Crystal, Symmetry, Case, experiment, Method, Remark, Bulk modulus [GPa]
Al3GaSc2N6, "P3m1, no. 156", -, -, LDA, -, 251
SnO2, P42/mnm, on the lattice of PbO2, "unstrained SnO2 (rutile, P42/mnm): bulk modulus 218 GPa (K' fixed at 7)", PBE, -, 59
Sn4Cu3Au, "C2/m, no. 12", -, -, MACE-MPA-0 (machine-learned potential), -, 71
PtS2, "P-3m1, no. 164", -, -, optB88-vdW, doubtful: it relaxed to a cell whose proportions differ from the given one's by over 8%, 50
AlNi8Ta3, "R3m, no. 160", -, -, PET-OMat-S (machine-learned potential), -, 212
La2Pd3IrSi4, P4mm, -, -, PET-MAD-S 1.6 (machine-learned potential), -, 116
PtPdCo2, "P21/m, no. 11", -, -, MACE-MPA-0 (machine-learned potential), -, 208
Nb, Im-3m, -, "bulk modulus 170 GPa (polycrystal, 293 K)", PBE, -, 168
W2NbCN2, P3m1, -, -, PET-OMAD-S (machine-learned potential), -, 337
NbZr2CN2, "Pm, no. 6", -, -, MACE-MPA-0 (machine-learned potential), -, 230
spinel Ti2MgO4, -, -, -, r²SCAN, doubtful, 179
Ga2AlAs2P, I-4m2, -, -, PET-MAD-S 1.6 (machine-learned potential), -, 69
OsZrBa3O7, "I4mm, no. 107", -, -, SevenNet-0 (machine-learned potential), -, 109
Ga2InSb2As, "I-4m2, no. 119", -, -, PET-OMAD-S (machine-learned potential), -, 49
Pb2W, "P6222, no. 180", -, -, PBE, -, 92
Ga4PAs2Sb, "I-42m, no. 121", -, -, PET-OMAD-S (machine-learned potential), -, 63
cubic CdCsCl3, "Pm-3m, no. 221", -, -, RPBE, -, 24
Sr3SeTe2, "P-6m2, no. 187", -, -, PBEsol, -, 38
Ni2PtPd, "Cmmm, no. 65", -, -, MACE-MPA-0 (machine-learned potential), -, 202
NbWHfC3, "P3m1, no. 156", -, -, PET-OMat-S (machine-learned potential), -, 286
CuPt-ordered Ga2PAs, R3m, on the lattice of Al2PAs, -, GFN1-xTB (tight binding), -, 92
Sn3Ge3N8, "R-3m, no. 166", -, -, MACE-MPA-0 (machine-learned potential), -, 180
Heusler YCu2In, Fm-3m, -, -, r²SCAN, -, 94
face-centered cubic Pt, -, -, bulk modulus 277 GPa (fcc), PBE, -, 246